First-principles data

HSE06 (relaxed in HSE06) predicts that N_O in amorphous In-Ga oxide (In:Ga = 3:1) (fourfold O site in the pristine host, with Ga at 1.97 Å and In at 2.12, 2.19 and 2.32 Å) (remark: a learned potential made the glass; not checked against measurements, and a related check on crystals missed; one site in one model) has a (1+/0) defect level below the bottom of the conduction band of 0.36 eV, a (0/1-) defect level below the bottom of the conduction band of 0.32 eV, a (1+/1-) defect level above the top of the valence band of 2.07 eV, a (1+/0) defect level above the top of the valence band of 2.04 eV and a (0/1-) defect level above the top of the valence band of 2.09 eV.

HSE06 gives oxygen vacancy (V_O) in amorphous indium gallium zinc oxide with In:Ga:Zn = 3:1:2 (mean for 4 oxygen sites, each surrounded by 1 In, 1 Ga and 2 Zn) (remark: a learned potential made the glass; not checked against measurements; the RPA puts such levels lower in energy; leaves out sites that trap nothing; some of its traps are shallow in r2SCAN, and may ionise in a larger cell) a (2+/0) defect level below the bottom of the conduction band of -0.22 eV and an E_CBM − E(+2/0) with both charge states at the same site of -0.22 eV.

HSE06 gives O-vacancy defect in low-density a-InGaZnO4 (5.24 g cm⁻³) (averaged over 3 sites with 1 Ga and 2 Zn around the O site) (remark: a learned potential made the glass; not checked against measurements; the RPA puts such levels lower in energy) a (2+/0) defect level below the bottom of the conduction band of 0.16 eV and an E_CBM − E(+2/0) with both charge states at the same site of 0.23 eV.

DD-PBE0 predicts that H_i in a-In-Ga-Zn-O (In:Ga:Zn = 1:1:2) (structure 6, 162 atoms per cell) (remark: a learned potential made the glass; not checked against measurements) has a charge transition level ε(+1/-1) below the CBM using the lowest-energy site of each charge state (-1 state restricted to the hydride) of -0.37 eV and an energy separation E_C − E_T for the +1/-1 transition between the lowest-energy sites of the two charge states of -0.13 eV.

HSE06 predicts that an O2 molecule at an interstitial site in amorphous InGaZnO with an In:Ga:Zn ratio of 4:2:3 (void-adjacent site whose q = 0 configuration is triplet O2 bound end-on to In, O–In = 2.58 Å, distal O not metal-bound) (remark: a learned potential made the glass; not checked against measurements, and a related check on crystals missed; one site in one model) has a (0/2-) defect level below the bottom of the conduction band of 0.77 eV, a (0/1-) defect level below the bottom of the conduction band of 0.88 eV and a (1-/2-) defect level below the bottom of the conduction band of 0.67 eV.

HSE06 (relaxed in HSE06) predicts that interstitial O in amorphous In-Ga-Zn oxide (In:Ga:Zn = 2:1:2) (at a site where it rests at charge 0 as a peroxide ion, with O bonded to Ga at 1.88 Å, Zn at 2.01 Å, and O bonded to In at 2.12 Å, Zn at 2.16 Å, In at 2.50 Å) (remark: a learned potential made the glass; not checked against measurements, and a related check on crystals missed; the RPA puts such levels lower in energy; one site in one model) has a (0/2-) defect level below the bottom of the conduction band of 0.85 eV.

r²SCAN gives Cl_O in amorphous In-Zn oxide (In:Zn = 5:1) (where the host O had one 1.93 Å bond to Zn and two bonds to In of 2.10 and 2.14 Å) (remark: a learned potential made the glass; not checked against measurements; one site in one model; in a larger cell the conduction band may take its electrons; includes a lasting rearrangement of the glass) a (1+/1-) defect level below the bottom of the conduction band of -1.65 eV.

HSE06 (relaxed in HSE06) predicts that substitutional N at the O site in a-InGaZnO with In:Ga:Zn = 2:1:3 (former O site (originally 3 × In at 2.10/2.10/2.26 Å, 1 × Zn at 2.17 Å)) (remark: a learned potential made the glass; not checked against measurements, and a related check on crystals missed; one site in one model) has a (1+/0) defect level below the bottom of the conduction band of 0.54 eV, a (0/1-) defect level below the bottom of the conduction band of 0.52 eV, a (1+/1-) defect level above the top of the valence band of 1.79 eV, a (1+/0) defect level above the top of the valence band of 1.78 eV and a (0/1-) defect level above the top of the valence band of 1.80 eV.

HISS gives O_i in a-In-Ga-Zn-O (In:Ga:Zn = 1:3:6) (at a site where it rests at charge 0 as a peroxide ion, with O bonded to Zn at 2.04 Å, In at 2.27 Å, Zn at 2.34 Å, and O bonded to Zn at 1.99 Å, Zn at 2.12 Å) (remark: a learned potential made the glass; not checked against measurements, and a related check on crystals missed; one site in one model) a (0/2-) defect level below the bottom of the conduction band of 1.48 eV and a (0/2-) defect level above the top of the valence band of 1.94 eV.

r²SCAN predicts that an O vacancy in amorphous In-Zn oxide (In:Zn = 1:5) (mean over sites) (remark: a learned potential made the glass; not checked against measurements; the RPA puts such levels lower in energy; some of its traps are shallow in r2SCAN, and may ionise in a larger cell) has a (2+/0) defect level below the bottom of the conduction band of -0.61 eV, a depth of the ε(+2/0) transition level below the CBM, after any downhill hop at each charge of -0.69 eV and an E_CBM − E(+2/0) with both charge states at the same site of -0.39 eV.

r²SCAN gives Cl_O in amorphous In-Zn oxide (In:Zn = 1:2) (O site, originally CN = 3 with r(O–Zn) = 1.87, 1.89 Å and r(O–In) = 2.13 Å) (remark: a learned potential made the glass; not checked against measurements; one site in one model; in a larger cell the conduction band may take its electrons; includes a lasting rearrangement of the glass) a (1+/1-) defect level below the bottom of the conduction band of -1.09 eV.

HSE06 (relaxed in HSE06) predicts that substitutional N at the O site in a-InGaZnO with In:Ga:Zn = 2:2:1 (O site, originally CN = 3 with r(O–Ga) = 1.82, 1.86 Å and r(O–Zn) = 1.95 Å) (remark: a learned potential made the glass; not checked against measurements, and a related check on crystals missed; one site in one model) has a (1+/0) defect level below the bottom of the conduction band of 0.97 eV, a (0/1-) defect level below the bottom of the conduction band of 0.17 eV, a (1+/1-) defect level above the top of the valence band of 1.94 eV, a (1+/0) defect level above the top of the valence band of 1.54 eV and a (0/1-) defect level above the top of the valence band of 2.34 eV.